Formula & Symmetry & System & Method & Remark & Result \\
\hline
amorphous oxide with a metal composition of In:Ga:Zn = 2:3:1 & - & O atom (neighbours Ga at 1.83 Å (which has 4 O), Ga at 1.94 Å (5 O), Zn at 2.25 Å (5 O), In at 2.38 Å (6 O); 2.39 Å from the defect) at an O vacancy (charge +2; the missing O was bonded to 2 Ga and 1 Zn; nearest metals Zn at 1.6 Å, Ga at 2.4 Å, Ga at 2.7 Å, Zn at 3.5 Å and Ga at 3.5 Å) & r²SCAN with half a core hole & such values missed their lab check; a learned potential made the glass & ΔE_onset (O K-edge XAS, relative to the same atom without the defect) 0.26 eV; O K-edge absorption centroid shift relative to the same atom without the defect -0.38 eV \\
zinc-blende InP & - & complex formed by tin at the indium position and a phosphorus-site vacancy, lowest-energy structure taken separately for each charge & HSE & it may have changed its form & thermodynamic transition level +2/0 above the valence band edge for -2% biaxial strain on (001), in the most stable defect orientation 0.513 eV \\
CHNH adsorbed on the Al-terminated NiAl(100) surface & - & - & r²SCAN+rVV10//rev-vdW-DF2 & the same calculation in rev-vdW-DF2 missed its lab check & formation energy relative to CH4(g), NH3(g) and H2(g) -0.04 eV \\
dissociation of adsorbed AlH2Cl into adsorbed AlH2 and Cl on the Al/Ru-terminated RuAl(110) surface & - & - & rev-vdW-DF2 & this method missed its lab check & activation energy from the adsorbed reactant 1.02 eV; transition-state energy referenced to the vapour-phase reactant -2.81 eV \\
reaction HfCp2(NH)Cl* → Hf(HCl)Cp2N* on Hf/N-terminated HfN(100) & - & - & RPBE//rev-vdW-DF2 & the barrier may be far too high, as the path may not begin at the reactant's lowest pose; the path's real top is probably higher; probably too high; only an estimate, as no saddle converged; a reactant or product has no intact minimum & activation energy from the adsorbed reactant 2.88 eV \\
clean GaAs(111)A-2×2 & - & reaction H2S(g) → SH* + H* (dissociative adsorption; SH goes to the Ga atom and H to the As atom) at two bonded surface atoms (bare Ga and bare As), 1.66 nm² cell & transition-state theory on RPBE//r²SCAN+rVV10 & r2SCAN+rVV10 missed its lab check on barriers & base-10 logarithm of the per-site rate (s⁻¹, per free site) of barrier crossing from the gas at 1 Torr and 400 °C -2.9; base-10 logarithm of the per-site rate (s⁻¹, per free site) of barrier crossing from the gas at 1 Torr and 550 °C -1.9; base-10 logarithm of the per-site rate (s⁻¹, per free site) of barrier crossing from the gas at 1 Torr and 700 °C -1.2 \\
unmodified MgO (100) surface & - & ordered monolayer of C6H6O (R-OH → RO* + H*, R = phenyl, H* on a surface anion), molecules packed at 3.25 per nm², 2 to a cell & rev-vdW-DF2 & this kind of calculation missed its lab check; such changes were mostly too negative; protons moved, so the layer isn't quite the equation's product & vacuum level shift ΔE_vac on coating, excluding band bending 0.59 eV \\
a-GaZnO (Ga:Zn = 1:2) & - & O atom (bonded to 4 Zn; 3.53 Å from the defect) at interstitial H (charge -1; as H on metal; nearest metals Zn at 1.7 Å, Zn at 1.8 Å, Zn at 1.9 Å, Zn at 2.6 Å and Zn at 3.3 Å) & HSE06 on r²SCAN geometries & such values missed their lab check; a learned potential made the glass; usually not the lowest form at this charge & electric quadrupole coupling constant C_Q of the O-17 nucleus -2.80 MHz \\
gas-phase reaction of the iridium amidinate complex Ir(Me-amd)(CO)2 with atomic oxygen to form Ir(CH3NC(CH2)NCH3)(CO)2 and OH & - & Me-amd: N,N'-dimethylacetamidinate & transition-state theory with Eckart tunneling on r²SCAN-D4//ωB97X-D3(BJ) & not checked against measurements; overstated, as the saddle lies below the reactants & common logarithm of the high-pressure limiting rate coefficient in cm³ molecule⁻¹ s⁻¹ at 100 °C -9.2; common logarithm of the high-pressure limiting rate coefficient in cm³ molecule⁻¹ s⁻¹ at 200 °C -9.2; common logarithm of the high-pressure limiting rate coefficient in cm³ molecule⁻¹ s⁻¹ at 300 °C -9.2; common logarithm of the high-pressure limiting rate coefficient in cm³ molecule⁻¹ s⁻¹ at 400 °C -9.2 \\
otherwise H-covered Si(001)-2×1 & - & reaction F* + H* → HF(g) (recombinative desorption) at facing atoms of two dimer rows (Ge-F and Ge-H), 2.36 nm² cell & transition-state theory on HSE06-D3(BJ)//r²SCAN+rVV10 with a ωB97M-V cluster correction & r2SCAN+rVV10 missed its lab check on barriers; a state with two lone dangling bonds may have a lower, spin-polarized form & log10 of the barrier-crossing rate constant (k in s⁻¹) at 400 °C -3.8; log10 of the barrier-crossing rate constant (k in s⁻¹) at 600 °C 0.1; log10 of the barrier-crossing rate constant (k in s⁻¹) at 800 °C 2.6; log10 of the barrier-crossing rate constant (k in s⁻¹) at 1000 °C 4.3 \\
beta-Si3N4 & - & complex formed by germanium at the silicon position and phosphorus at the silicon position, total spin moment of 1 μB in the 0 charge state and 0 μB in the -1 charge state, with a metastable structure in the -1 charge state & DD-r²SCAN & one charge is never the lowest (negative U); such values missed their lab check & E_rel (q = 0, from the q = -1 geometry) 1.76 eV; Huang–Rhys factor for lattice relaxation after the charge-state change -1 → 0, evaluated in charge state 0 42; accepting-mode phonon energy ħΩ for charge state 0, along the 0/-1 configuration coordinate 39 meV; E_rel (q = -1, from the q = 0 geometry) 1.38 eV; Huang–Rhys factor for lattice relaxation after the charge-state change 0 → -1, evaluated in charge state -1 32; accepting-mode phonon energy ħΩ for charge state -1, along the 0/-1 configuration coordinate 38 meV \\
ordered GeSe0.25S0.75 & P-1 & lithium at the germanium position, alloy with ordered site occupancy, 2i crystallographic site with 3 adjacent sulfur atoms, 2.44 Å away on average & DD-RSH-CAM & - & distance between Li and its nearest neighbor S in the -1 charge state 2.40 Å; off-centre displacement of the Li atom at charge -1 0.30 Å \\